{"formula": "VCaSrF₆ (10-10)", "sg": "P-31c", "case": "terminated by Ca (out of CaVF₂), with 2 F, VF₂ (out of CaVF₂) and 2 F beneath, from the bulk band edges", "xc": "r²SCAN+U", "valence band maximum below the vacuum level [eV]": 2.62}
{"formula": "ordered In₀.₂₅Al₀.₇₅Sb (100)", "sg": "P-43m", "case": "terminated by In (out of InAl), with 2 Sb beneath, from the bulk band edges", "xc": "r²SCAN+rVV10", "valence band maximum below the vacuum level [eV]": 4.61}
{"formula": "LaSi3N5", "sg": "P212121", "case": "(010) surface, ending in La over N, Si and N, from the bulk band edges", "xc": "r²SCAN", "valence band maximum below the vacuum level [eV]": 3.78}
{"formula": "ordered Mg₀.₂₅Hg₀.₇₅Se (001)", "sg": "I-42m", "case": "terminated by half a layer of Hg, with 2 Se beneath, from the bulk band edges", "xc": "r²SCAN+rVV10", "valence band maximum below the vacuum level [eV]": 5.63}
{"formula": "Ba2SnS3F2", "sg": "Pnma", "case": "(001) surface, ending in 2 S over half a plane of Ba and S, from the bulk band edges", "xc": "r²SCAN", "valence band maximum below the vacuum level [eV]": 5.07}
{"formula": "MgCuBiS₃ (100)", "sg": "P2₁/m", "case": "S-terminated, with Mg beneath, from the bulk band edges", "xc": "r²SCAN", "valence band maximum below the vacuum level [eV]": 4.66}
{"formula": "diaboleite (Pb₂CuO₄H₄Cl₂)", "case": "(102) facet, Pb-terminated, with 2 O beneath, from the bulk band edges", "xc": "r²SCAN+rVV10", "valence band maximum below the vacuum level [eV]": 5.31}
{"formula": "defect chalcopyrite zinc selenogallate (100)", "sg": "I-4", "case": "terminated by half a layer of Se, with ZnGa₂ beneath, from the bulk band edges", "xc": "r²SCAN", "valence band maximum below the vacuum level [eV]": 6.67}
{"formula": "PdSe2", "sg": "C2/c", "case": "(100) surface, ending in Se over Pd, from the bulk band edges", "xc": "HSE06", "valence band maximum below the vacuum level [eV]": 6.07}
{"formula": "Bi3SbSe3", "sg": "P21/m", "case": "(001) surface, ending in BiSe2 over 2 Bi, from the bulk band edges", "xc": "HSE06", "valence band maximum below the vacuum level [eV]": 5.14}
{"formula": "Zn8Se7S", "sg": "F-43m", "case": "(100) surface, ending in half a plane of Zn over Se3S, from the bulk band edges", "xc": "r²SCAN", "valence band maximum below the vacuum level [eV]": 5.63}
{"formula": "BaMnP2O7", "sg": "P-1", "case": "(01-1) surface, ending in O over O and Ba, from the bulk band edges", "xc": "HSE06", "valence band maximum below the vacuum level [eV]": 6.07}
{"formula": "rock-salt aluminium nitride (110)", "case": "AlN-terminated, with AlN beneath, from the bulk band edges", "xc": "r²SCAN", "valence band maximum below the vacuum level [eV]": 5.51, "measured": "AlN (P63mc): ionisation energy = 9.5 eV (air-exposed epitaxial film, unchanged after sputter and anneal, synchrotron ARUPS)"}
{"formula": "Ag2TeS3", "sg": "Cc", "case": "(010) surface, ending in S over Ag and S, from the bulk band edges", "xc": "r²SCAN", "valence band maximum below the vacuum level [eV]": 5.50}
{"formula": "TaY₃O₇ (011)", "sg": "Cmcm", "case": "O-terminated, with 2 O beneath, from the bulk band edges", "xc": "HSE06", "valence band maximum below the vacuum level [eV]": 7.03}
{"formula": "ordered In₁.₅Al₀.₅O₃ (11-20)", "sg": "R-3", "case": "terminated by half a layer of O, with In and 2 O beneath, from the bulk band edges", "xc": "r²SCAN", "valence band maximum below the vacuum level [eV]": 6.69}